* intermediate of the gas-phase ligand exchange TiCpCl3 + BH3 → TiHCpCl2 + BH2Cl, singlet, with both the reactant and the product bonds: ωB97X-D3(BJ) entropy relative to the separated reactants at 298 K and 1 bar -167.8 J/(mol K), Ti–B distance for the extra bond between the two reactants 2.63 angstrom, order of the additional titanium-boron bond between the two reacting species from Mayer analysis 0.23, overall charge on the first reactant's atoms by Hirshfeld (stockholder) partitioning 0.21 e
* dehydrated amorphous SiO2 with strained, exposed Si sites and 1.4 free OH/nm², surface O atom (bonded to 2 Si; 1.6 Å below the surface's top heavy atom; one of 17 alike): HSE06 ΔSCF on r²SCAN+rVV10 geometries (remark: its lab check passed, but had no case like this; one small patch, and a learned potential made the glass; the surface is metastable, as it has a lower form) O 1s ionization potential (IP, relative to vacuum, aligned to one experimental line) 537.91 eV, O 1s chemical shift referenced to the substrate's own O 1s line -0.25 eV
* Pd_Ti substitutional defect in amorphous Ti42C17N41, arithmetic mean over sites: r²SCAN (remark: not checked against measurements; a learned potential made the glass; some hops end in hardly any well; sites were chosen for an easy hop of the host's atom) migration energy for exchange with a neighbouring Ti vacancy 0.50 eV
* F_O in amorphous In-Ga-Zn-O (In:Ga:Zn = 10:1:1), Fermi level at the conduction band edge, reference states ½F2 and ½O2, oxygen site with original nearest neighbors Ga (1.87 Å) and In (2.19, 2.31 Å): HSE06 (remark: a learned potential made the glass; not checked against measurements; one site in one model) formation energy of the defect in the +1 charge state -1.37 eV
* gaseous GaMe(SMe)⁻, singlet, anion of: (methanethiolato)(methyl)gallium: ωB97X-D3(BJ) zero-point energy 1.983 eV
* layered hexagonal (held flat) ZnO with Sr on 25% of the cation sites, stress-free, one quasi-random Zn36Sr12O48 cell: LDA (remark: not checked against measurements) a 3.531 angstrom, unit-cell dimension along the c axis 4.703 angstrom
* the gas-phase ion-pair formation e⁻ + LaF → La⁺ + F⁻ + e⁻: CCSD(T)//ωB97X-D3(BJ) (remark: not checked against measurements; an atom's spin-orbit lowering may be too small) thermodynamic threshold (T = 0 K) 8.94 eV
* amorphous InGaZnO4 (quenching rate = 270 K/ps) with one O atom replaced by N, O site, originally CN = 4 with r(Ga–O) = 1.90, 2.04 Å and r(In–O) = 2.12, 2.30 Å: HSE06 (relaxed in HSE06) (remark: a learned potential made the glass; not checked against measurements, and a related check on crystals missed; the RPA puts such levels lower in energy; one site in one model) transition level (−1/+1) below Ec 0.61 eV
* H-terminated Si(001)-(2×1) under +3.0% in-plane strain, reaction GeH4(g) + H* → GeH3* + H2(g) (exchange with a surface group; the two bonds swap partners) at a surface Si atom, 2.51 nm² surface cell: HSE06-D3(BJ)//r²SCAN+rVV10 with a CCSD(T) cluster correction (remark: not checked against measurements; a lower path may exist) energy barrier measured from the adsorbed state 2.94 eV, transition state energy with respect to the isolated reactants 2.66 eV, Ea,rev (from adsorbed products) 2.97 eV, ΔE‡_overall, largest rise from any state to a subsequent one, desorption step included 2.94 eV
* rutile polymorph of TiO2, (100) film strained 50% of the way to the lattice of RhO2, space group Pnn2, the ideal rutile cell's axes: r²SCAN+rVV10 (remark: not checked against measurements; functionals disagree on whether it's polar; undoped rutile TiO2 comes out much too soft) average polar displacement of Ti along a 0.000 angstrom, mean Ti polar displacement along the b axis 0.000 angstrom, average c-axis polar displacement of titanium atoms 0.051 angstrom
* beta-Ga2O3 (C2/m) containing 1.6×10²¹ titanium atoms per cubic centimeter in place of 4.17% of its gallium atoms, periodically repeated neutral dopants, site with 6 O neighbors and point symmetry m, r2SCAN lattice constants of the pristine host, no SOC: r²SCAN (remark: the same calculation in HSE06 missed its lab check; dopant states pin the Fermi level, so the carrier count is an estimate) εF − εv 3.372 eV, increase in the optical absorption threshold energy 0.408 eV
* gallium phosphide [F-43m, No. 216], coherent twin boundary with (111) as the twin plane, rotation twin, 2% biaxial tensile strain in the plane, repeat distance 34 Å: TASK on r²SCAN geometries (remark: not checked against measurements; a shift away from the gap comes only from the repetition) theoretical bandgap narrowing 0.059 eV, ΔE_VBM (E_VBM minus that of the perfect crystal) -0.006 eV, conduction band offset relative to the perfect crystal (positive upward) -0.064 eV
* gas-phase dissociative electron attachment e⁻ + SnMe3(SiH3) → SnMe3⁻ + SiH3: ωB97M-V//ωB97X-D3(BJ) (remark: not checked against measurements) thermodynamic threshold (T = 0 K) 1.33 eV
* 1,3-dimethylimidazol-2-ylidene adsorbed on bare Mo(110), molecular adsorption, coverage 0.89 nm⁻²: rev-vdW-DF2 (remark: the same calculation in r2SCAN+rVV10 missed its lab check) ΔE_ads (negative means binding) -3.40 eV
* amorphous form of Ga2O3, Ga atom (neighbours O at 1.84, 1.86, 1.86 and 1.86 Å; nearest metal Ga at 3.08 Å; 4.13 Å from the defect) at an O vacancy holding one H (charge 0; as H on metal; the missing O was bonded to 3 Ga; nearest metals Ga at 1.7 Å, Ga at 1.9 Å, Ga at 2.1 Å, Ga at 2.8 Å and Ga at 3.1 Å): LAK on r²SCAN geometries (remark: a learned potential made the glass; this form is never the stable one in HSE06) s-like net spin within the atom's PAW radius 0.011 electrons, α minus β p-electron population in the atom's PAW sphere 0.008 electrons, d spin density integrated over the atom's PAW sphere 0.001 electrons
* one Ti adatom on unsupported graphene with a double vacancy whose 4 dangling bonds are each capped by one H: HSE06+rVV10 on r²SCAN+rVV10 geometries (remark: not checked against measurements; leaving the opening costs more) cross-layer diffusion barrier starting at the landing site 0.44 eV
* gas-phase reaction InCl2(Me-amd) → InCl2 + Me-amd, Me-amd: N,N'-dimethylacetamidinato: a collision-limit estimate on r²SCAN-D4//PBE0-D3(BJ) (remark: not checked against measurements) log10 of the upper-bound first-order rate constant (s⁻¹) in the high-pressure limit at 200 °C -15.4, log10 of the upper-bound first-order rate constant (s⁻¹) in the high-pressure limit at 300 °C -9.3, log10 of the upper-bound first-order rate constant (s⁻¹) in the high-pressure limit at 400 °C -5.0
* polar orthorhombic (Pca21) HfO2 with Al on 6.25% of the cation sites, Ce on 3.12% of the cation sites and compensating vacancies on 1.56% of the O sites, stress-free, one quasi-random Hf29Al2CeO63 cell, uniform polarization reversal with the polar and spacer layers swapping roles: r²SCAN+rVV10 (remark: not checked against measurements) E_reversed − E_initial (dopants fixed in place) 18.6 meV per formula unit, spontaneous polarization Ps (half the switched charge along c) 46.7 μC cm⁻²
* reaction Ti(N(CH3)2)2(NH)Cl* → Ti(N(CH3)2)2NCl* + H* on N/Ti-terminated TiN(100): rev-vdW-DF2 length of the breaking N-H bond in the transition state 1.39 angstrom, magnitude of the imaginary frequency at the transition state in the rigid-slab approximation 1469 cm⁻¹, net adsorbate charge at the transition state from Bader analysis -0.90 e, ZPE correction to Ea,fwd -0.11 eV
* solid-state MoOF4, P21/c chain phase, primitive cell of 8 formula units: rev-vdW-DF2 (remark: this method missed its lab check on differences between like compounds; melting and decomposition are ignored; this functional's sublimation energies depend on the pseudopotentials) log₁₀(P_sat/Pa) at -75 °C -0.4, log₁₀(P_sat/Pa) at -25 °C 2.6, log₁₀(P_sat/Pa) at 25 °C 4.6, T_sub at a vapor pressure of 1 Torr 238 K
* adlayer of dmap on Ni/Si-terminated NiSi(010) (axes b < a < c), 1.16 nm² cell, dmap: 1-dimethylamino-2-propoxide: RPBE//rev-vdW-DF2 (remark: not checked against measurements) average formation energy per adsorbate at a coverage of 0.9 nm⁻², relative to gas-phase CH4, H2O, NH3 and H2 5.02 eV, average formation energy per adsorbate at a coverage of 1.7 nm⁻², relative to gas-phase CH4, H2O, NH3 and H2 5.36 eV, average formation energy per adsorbate at a coverage of 2.6 nm⁻², relative to gas-phase CH4, H2O, NH3 and H2 5.47 eV, average formation energy per adsorbate at a coverage of 3.5 nm⁻², relative to gas-phase CH4, H2O, NH3 and H2 5.80 eV, average formation energy per adsorbate at a coverage of 4.3 nm⁻², relative to gas-phase CH4, H2O, NH3 and H2 6.31 eV
* F atom loss from gaseous NbF5(AsH3) to form NbF4(AsH3): r²SCAN-D4//ωB97X-D3(BJ) (remark: not checked against measurements) bond dissociation energy (BDE) at 0 K 5.56 eV
* N2O adsorbed on Ir(111), with a quarter layer of O in fcc hollows (2×2), coverage 0.98 per nm², intact: r²SCAN+rVV10 (remark: at best metastable, as a reacted form is lower in r2SCAN+rVV10) surface deformation energy 0.09 eV, adsorbate contribution to the deformation energy 0.00 eV, adsorbate-surface interaction energy relative to the deformed fragments -0.78 eV, E_ads,nl (nonlocal dispersion part of the adsorption energy) -0.22 eV, zero-point energy change upon adsorption (ΔZPE) 0.03 eV, top harmonic vibrational wavenumber of the adsorbate 2417 cm⁻¹
* rocksalt-structured AlN with substitutional Er at a cation fraction of 50%, 0 GPa, Al24Er24N48 quasirandom supercell, single configuration: r²SCAN+rVV10 average Bader charge per Al atom 2.48 e, average Bader charge per Er atom 1.92 e, average Bader charge per N atom -2.20 e
* t-phase HfO2 (space group P42/nmc) with 18.8 cation% Sn, 0 GPa, Hf26Sn6O64 quasirandom supercell, single configuration: HSE06 on r²SCAN+rVV10 geometries (remark: the same calculation in r2SCAN+rVV10 missed its lab check; the tetragonal cell is distorted, and is tetragonal only on average) relative energy with respect to the ferroelectric Pca2_1 phase 43.3 meV per formula unit
* isolated W atom on defective free-standing ML 1T-PtS2 (one V_S, upper S sublayer): RPBE on r²SCAN+rVV10 geometries (remark: the same calculation in r2SCAN+rVV10 missed its lab check) saddle-point energy for permeation relative to the free atom -1.71 eV
* w-GaN:Y with Y at 16.7% of cation sites, (0001) epitaxial film, -1% biaxial strain, alloy modeled by one Ga40Y8N48 SQS: PBEsol (remark: not checked against measurements) a 3.254 angstrom, unit-cell dimension along the c axis 5.293 angstrom
* rocksalt-structured Ga0.75Sc0.25N with substitutional Lu at a cation fraction of 16.7%, 0 GPa, Ga28Sc12Lu8N48 quasirandom supercell, single configuration: r²SCAN+rVV10 volume per cation 21.21 Å3
* reaction Ru(Cp)* → Ru* + (Cp)* on Ru/Si-terminated CsCl-type RuSi(110): harmonic transition-state theory on rev-vdW-DF2 (remark: this method missed its lab check on barriers) log10(kf/s⁻¹) at 200 °C -7.3, log10(kf/s⁻¹) at 300 °C -3.8, log10(kf/s⁻¹) at 400 °C -1.4, lg(k_rev/s⁻¹) at 300 °C, site-normalised, unit coverages 11.1
* amorphous TiO2 with 4.1 OH per nm², reaction Hf(MeCp)2Me(OMe) → Hf(MeCp)2(OMe)* + Me* (Hf(MeCp)2Me(OMe) = methoxo(methyl)bis(methylcyclopentadienyl)hafnium), 1.46 nm² cell: ωB97M-V//r²SCAN+rVV10 (remark: r2SCAN+rVV10 missed its lab check on barriers; a lower path may exist; one patch of a glass that a learned potential made; the saddle covers only part of the step) reaction barrier from the adsorbed state 1.06 eV, TS energy relative to separated reactants -0.69 eV
* zinc blende GaN co-doped with 8.33% Mg and 8.33% Ti on the cation sites, 0 GPa, Ga40Mg4Ti4N48 quasirandom supercell, single configuration: HSE06 on r²SCAN+rVV10 geometries (remark: this method missed its lab check) theoretical VBM–CBM gap (counting any defect levels) 3.10 eV
* aqueous Ge-Si scission with HF as the etching species (GeH2(OH)-SiH3 cluster for SiGe), extra explicit H2O: 3, etchant: 1 mol/L, pathway: direct, no adduct: ωB97M-V/C-PCM//B3LYP-D4 (remark: this method missed its lab check) Gibbs free energy of the reactant complex relative to the separated reactants at 25 °C 18.2 kJ mol⁻¹, Gibbs energy of activation Δ‡G with respect to the separate reactants (Ge-F forms as Ge-Si breaks, transfer of 4 H, T = 25 °C) 159.6 kJ mol⁻¹, Gibbs free energy of the product complex relative to the separated reactants at 25 °C -12.3 kJ mol⁻¹